GeSiO4 (I41/amd) was studied in r²SCAN, where its hole effective mass (harmonic mean over directions) equals 1.520 m_0.